Computed values

crystal  system  method  remark  ΔE_uptake of the ligand [eV]
α-AlF₃(011̄2) at its fivefold-coordinated site  reaction Al(NMe3)* + NMe3(g) → Al(NMe3)2* at a top Al atom (originally bonded to 5 F), 1.92 nm² slab cell  RPBE//r²SCAN+rVV10  not checked against measurements; a state may be metastable  0.77
fluorinated α-Al₂O₃(0001) with 10.2×10¹⁴ F/cm²  reaction AlCl2* + F* + SiCl4(g) → AlCl3* + SiFCl3(g) at a top Al atom (originally bonded to 3 F and 3 O), 1.37 nm² cell of a rebuilt version of the surface  rev-vdW-DF2//r²SCAN+rVV10  not checked against measurements; a state may be metastable; the starting site has a lower form; the surface has many rebuilt forms, and lower ones may exist  0.08